r²SCAN predicts that NbW3 (Pm-3m) has a formation energy of 0.55 eV atom⁻¹.